Computed values

## cubic C (No. 227), substitutional Sn dopant neighboring a substitutional Mg dopant, charge +2, spin 1, about C3v symmetry, nucleus: Mg with 9 C at 1.82 to 2.05 Å and 1 Sn at 2.25 Å, part of the defect, 3.73 Å from the atom with the most spin
r2SCAN on HSE06 geometries results
remark: probably depends on the cell's size; the isotropic part lacks core polarization
isotropic ²⁵Mg hyperfine coupling a: 0.78 MHz
axial ²⁵Mg hyperfine coupling b (A∥ = a + 2b): 0.49 MHz

## oxygen vacancy near the a-Al₂O₃/a-SiO₂ interface, 6.1 Å into the amorphous SiO2 from interface 1, total charge 0, reaction: among the atoms of Si-Si + H2O, a step that breaks O-H and forms Si-H
r2SCAN results
remark: one path at one site in one model; may include a change elsewhere in the stack; the start is hardly a minimum; not checked against measurements
energy of the initial state relative to the neutral site alone and H2O in the gas: -0.50 eV

## zinc-blende InAs (F-43m), H on As's site, neutral, H relaxed off the site, like an interstitial beside a vacancy
r2SCAN results
distance from H to In (the 2 nearest In among the neighbors of H and of its starting site): 2.03 Å
distance from H to In (the 3rd to 4th nearest In among the neighbors of H and of its starting site): 3.36 Å

## prereaction complex for the ligand exchange Sc(CH₃)₂Cl(g) + Al(CH₃)₃(g) → Sc(CH₃)₃(g) + Al(CH₃)₂Cl(g), spin-zero state
ωB97X-D3(BJ) results
Sc-Cl distance (bond that the reaction breaks): 2.31 Å
Sc-Cl Mayer bond order (bond that the reaction breaks): 1.04
Al-C distance (bond that the reaction breaks): 2.11 Å
Al-C Mayer bond order (bond that the reaction breaks): 0.58
Sc-C distance (bond that the reaction forms): 2.25 Å
Sc-C Mayer bond order (bond that the reaction forms): 0.61